C7H6ClFO3S (P21/c)
functional: r2SCAN+rVV10
number of electrons in occupied 2p states per C atom: 2.8
DOS-weighted average of E − E_VBM over occupied C 2p states: -4.78 eV
number of electrons in occupied 1s states per H atom: 0.6
DOS-weighted average of E − E_VBM over occupied H 1s states: -5.56 eV
number of electrons in occupied 2p states per O atom: 4.7
DOS-weighted average of E − E_VBM over occupied O 2p states: -3.78 eV